First-principles data

| compound | symmetry | case | functional | remark | result |
|---|---|---|---|---|---|
| HfZrO4 | P21 | interstitial K, an ordered alloy, in the growth that favours it most, with chemical potentials relative to the elements of -0.03 eV for K | r²SCAN with HSE06 band edges + a polaron self-interaction correction | a lower state may be missing; not checked against measurements | charge-state 0 formation energy (E_F at the VB maximum) 7.20 eV |
| monoclinic HfO2 | No. 14 | B interstitial, under the most favourable growth conditions for the dopant, Δμ_B = -0.17 eV relative to the elemental phase | r²SCAN with HSE06 band edges | a lower state may be missing; not checked against measurements | charge-state -2 formation energy (E_F at the VB maximum) 14.14 eV |
| Zn3MgSe4 | No. 215 | As on the Se site, ordered alloy, at the chemical-potential limit that minimizes the defect formation energy, μ_As = -0.22 eV and μ_Se = -1.48 eV referenced to the elements | r²SCAN with HSE06 band edges | the defect may not keep this charge in a larger cell; an unsure finite-size correction; not checked against measurements | charge-state +4 formation energy (E_F at the VB maximum) 1.57 eV |
| cubic Sc2O3 | Ia-3 | Co on Sc's site, on the 8a site with 6 O neighbours at a mean 2.12 Å, in the growth that favours it most, with chemical potentials relative to the elements of -1.77 eV for Co and -8.01 eV for Sc | r²SCAN with HSE06 band edges | the defect may not keep this charge in a larger cell; not checked against measurements | charge-state +3 formation energy (E_F at the VB maximum) -0.88 eV |